DFT results

| compound | symmetry | system | method | result |
|---|---|---|---|---|
| Hf2CoSi2 | C2/m | - | DFT (PBEsol) | formation energy -0.92 eV per atom |
| Al6CrTi | P4/mmm, No. 123 | - | TM | density of states within about 0.2 eV of the Fermi level 0.422 states/eV per atom; spin polarisation near the Fermi level -10.00 %; largest spin moment on one atom 2.076 μB |
| La2PdCuO6 | R-3 | +3% biaxial strain in the (0001) plane, other dimensions held | DFT (r2SCAN) | mean distance to the nearest neighbour 2.138 Å; shortest distance from Cu to its first shell of neighbours 2.063 Å; longest distance from Cu to its first shell of neighbours 2.063 Å |
| HfSSe | C2/m, No. 12 | under 1.5 GPa pressure | HSE06+D3(BJ) | calculated band gap 1.20 eV |
| Pt2K4Te3Se | Cm, No. 8 | biaxial ε∥ = +1.6%, (100) plane | DFT (PBEsol) | energy relative to the unstrained cell 2.973 meV/atom; mean in-plane stress, positive in tension 0.982 GPa |
| ZnHg2MgSe4 | Fmm2, No. 42 | - | MACE-MPA-0 (machine-learned potential) | volume 28.1 Å³ per atom |
| Ga3AlSe3S | P3m1 | at 1.5 GPa | r2SCAN+D3(BJ) | calculated smallest direct gap 1.747 eV |
| NbTa5Si4 | P4/m, No. 83 | - | hybrid DFT (HSE06) | density of states within about 0.2 eV of the Fermi level 0.430 states/eV per atom |